Simulation summary

B segregated at the Σ5 (310)[001] symmetric tilt grain boundary in fcc Rh (minimum-energy interstitial configuration, one solute per 0.91 nm²) was studied in DFT-r2SCAN (remark: this method missed its lab check), where its segregation energy from an interstitial site in bulk Rh (negative if bound) equals -1.08 eV.